SnTiNb2S8 (C2), sheet, 2 layers
functional: HSE06+D3(BJ)
ionization potential: 6.26 eV

ScIn4N5(100) surface (I4/m), 7.3 Å film
functional: r²SCAN
remark: doubtful: the cells may differ in a second way, such as a distortion that only some of them made, so their differences needn't come from the stated change
ionization potential: 4.45 eV